DFT results

| Formula | Symmetry | Theory | Result |
|---|---|---|---|
| NiCuGa4 | P4/mmm, tetragonal | DFT-r2SCAN | formation energy from the elements -0.22 eV/atom |
| CuCdPtTiO6 | P2221 | r²SCAN+rVV10 | volume per atom 11.1 Å³ per atom |